Simulation summary

## Sr2RuSnO6 in I4/m, [001] axis strained uniaxially by +1%
MACE-MPA-0 (machine-learned potential) results
E(ε) − E(0): 0.716 meV atom⁻¹
longitudinal stress in uniaxial tension (+) or compression (−): 1.731 GPa

## ordered Hg2SnS2.5Te0.5 in P3m1, 1 GPa
MACE-MPA-0 (machine-learned potential) results
V/N: 23.5 Å³ per atom

## ordered Ta0.5Nb0.5P in Imm2, under biaxial strain of +3% in the (001) plane, other dimensions fixed
PET-OMAD-S (machine-learned potential) results
lowest zone-center optical phonon frequency (negative if imaginary): 141.1 cm-1

## V3W in Fm-3m
PBEsol results
V/N: 13.6 Å³ per atom